Q: What does DFT-PBEsol give for ordered Ge0.75Si0.25 (No. 51) (remark: without LO-TO splitting)?
A: The top zone-centre optical mode is 394 cm-1.

Q: What does PET-OMat-S (machine-learned potential) give for Ca4Au (No. 221)?
A: The formation energy is -0.32 eV per atom.

Task: estimate the rVV10 result for ordered Hf0.5Ti0.5S0.25Se1.75 (No. 156) ((0001) biaxial strain, ε = +1%) (remark: without LO-TO splitting).
Answer: top zone-centre optical mode 297 cm-1

Q: What does SCAN give for SrPtCu4 (P-6m2)?
A: The near-Fermi-level density of states (DOS, window half-width ≈ 0.2 eV) is 0.265 states/eV per atom.